CdZnSn2O6 (R3, no. 146) by PBE+D3(BJ) => hole effective mass mh* harmonically averaged over directions 2.525 m₀
Rb2FBr (P4/mbm, no. 127), under uniaxial strain of -1% in the [100] direction by PBE (remark: doubtful) => hole effective mass mh* harmonically averaged over directions 1.119 m₀
ScAl2GaO6 (R3, no. 146), under +3.38% shear between [1-100] and [0001] by LDA (remark: doubtful) => hole effective mass mh* harmonically averaged over directions 3.795 m₀
Sr4IBr7 (Cm, no. 8) by r2SCAN (remark: doubtful) => hole effective mass mh* harmonically averaged over directions 2.302 m₀
NaZnCO3F (P-6m2) by r2SCAN (remark: doubtful) => hole effective mass mh* harmonically averaged over directions 2.486 m₀
Sn2GeSiO8 (C2/m, no. 12) by vdW-DF-C09 => hole effective mass mh* harmonically averaged over directions 2.335 m₀
YGa2AlP4 (Pm, no. 6) by PBEsol => hole effective mass mh* harmonically averaged over directions 0.957 m₀
LaScB2S6 (R-3, no. 148) by PBEsol => hole effective mass mh* harmonically averaged over directions 0.658 m₀
HfZr4O10 (I4/mmm, no. 139) by PBEsol (remark: doubtful) => hole effective mass mh* harmonically averaged over directions 0.730 m₀
Na2TeO4 (Fddd) by PBE (remark: doubtful) => hole effective mass mh* harmonically averaged over directions 3.032 m₀
h-BN (P63/mmc), at 1 GPa by PBE (remark: doubtful) => hole effective mass mh* harmonically averaged over directions 0.920 m₀
ZrSiC2 (P3m1, no. 156), P3m1 ordered phase, 38% dissimilar pairs by PBE (remark: doubtful: the gap is so narrow that the bands may be inverted) => hole effective mass mh* harmonically averaged over directions 0.265 m₀
WMoSe3Te (P3m1, no. 156) by rev-vdW-DF2 => hole effective mass mh* harmonically averaged over directions 1.172 m₀
Al2Ga2P3As (Pm, no. 6), under 1 GPa pressure by PBEsol => hole effective mass mh* harmonically averaged over directions 0.303 m₀
Sc3YIn2Ga3N9 (P31m) by PBEsol => hole effective mass mh* harmonically averaged over directions 0.851 m₀
MgCdIn4O8 (F-43m), -3% uniaxial strain along [110] by PBEsol (remark: doubtful) => hole effective mass mh* harmonically averaged over directions 2.886 m₀